| Compound | Symmetry | Functional | Remark | Result |
|---|---|---|---|---|
| Ru$_{5}$Ir$_{4}$ | I4/mmm | SG4 | doubtful: it includes the strain energy of another functional's geometry | formation enthalpy -0.01 eV/atom |
| InGa$_{5}$Al$_{4}$P$_{6}$Sb$_{4}$ | Cm | PET-OMat-S (machine-learned potential) | - | bulk modulus 59 GPa |